the tetragonal TiAlN2(001) [rock salt (100)]/full-Heusler Co2MnSn(100) interface was studied in r2SCAN+rVV10, where its work of separation equals 5.42 J/m², its shortest distance across equals 1.94 Å and its contact potential equals -2.61 eV. Within r2SCAN+rVV10, P63/mmc LiO(0001) on P63/mmc WS2(0001) is found to have a work of separation of 0.40 J/m², a shortest distance across of 2.81 Å and an interface dipole of -0.86 eV. I4/mcm Ta2Si(211) on C2/m Sr2Ru3O10(110) was studied in r2SCAN+rVV10, where its work of separation equals 5.66 J/m², its shortest distance across equals 1.63 Å and its contact potential equals -1.26 eV. Cd(0001) on top of W2C(111) was studied in r2SCAN+rVV10, where its work of separation equals 2.20 J/m², its work of adhesion (at most twice the metal's surface energy) equals 0.92 J/m², its contact angle equals 0 degrees and its spacing equals 1.72 Å. Cu(001) on top of LiCl(001) was studied in r2SCAN+rVV10 (remark: this method failed a lab check: a work of adhesion's change between two substrates), where its work of separation equals 0.42 J/m², its work of adhesion (at most twice the metal's surface energy) equals 0.42 J/m² and its contact angle equals 142 degrees. Pt3Sn(111) on top of AlF3(11−20) was studied in r2SCAN+rVV10 (remark: this method failed a lab check: a work of adhesion's change between two substrates), where its work of separation equals 0.25 J/m², its work of adhesion (at most twice the metal's surface energy) equals 0.25 J/m² and its contact angle equals 148 degrees. the hexagonal AlN(10-10)/cubic CsBr(100) interface was studied in r2SCAN+rVV10, where its work of separation equals 0.55 J/m², its shortest distance across equals 2.42 Å and its interface dipole equals 1.67 eV. P63/mcm Zr5Ge3(10-10) on F-43m SiGe(110) was studied in r2SCAN+rVV10 (remark: this method failed a lab check: work of separation), where its work of separation equals 3.22 J/m². Within r2SCAN+rVV10, Sn(100) on BP(110) (zinc blende structure) (remark: this method failed its lab check) is found to have a work of separation of 1.07 J/m² and a work of adhesion (at most twice the metal's surface energy) of 1.07 J/m². the tetragonal BaCu2O2(001)/cubic PbTiO3(100) interface was studied in r2SCAN+rVV10, where its work of separation equals 2.47 J/m², its shortest distance across equals 1.89 Å and its interface dipole equals -1.90 eV. Within r2SCAN+rVV10, the cubic YZn(110)/chalcopyrite AgAlTe2(110) interface (remark: this method failed a lab check: work of separation) is found to have a work of separation of 1.61 J/m². the orthorhombic Sr3GeO(100)/cubic GaAs(110) interface was studied in r2SCAN+rVV10, where its work of separation equals 1.13 J/m², its shortest distance across equals 2.31 Å and its interface dipole equals -2.60 eV. P21/m ZrS3(001) on P-3m1 ZrS2(0001) was studied in r2SCAN+rVV10, where its work of separation equals 0.26 J/m², its shortest distance across equals 3.38 Å and its interface dipole equals -0.10 eV. Within r2SCAN+rVV10, the hexagonal Nb4AlC3(0001)/trigonal Si3N4(10-10) interface (remark: this method failed a lab check: work of separation) is found to have a work of separation of 3.36 J/m². Within r2SCAN+rVV10, the tetragonal MoSi2(001)/tetragonal CrO2(100) interface is found to have a work of separation of 3.49 J/m², a shortest distance across of 1.64 Å and a contact potential of -1.81 eV. Al3Sc(111) on top of AlF3(11−20) was studied in r2SCAN+rVV10 (remark: this method failed a lab check: a work of adhesion's change between two substrates), where its work of separation equals 0.38 J/m², its work of adhesion (at most twice the metal's surface energy) equals 0.38 J/m² and its contact angle equals 138 degrees.